DFT results

Task: estimate the r2SCAN+rVV10 result for tetragonal CsRaBi [#129].
Answer: heat of formation -0.80 eV/atom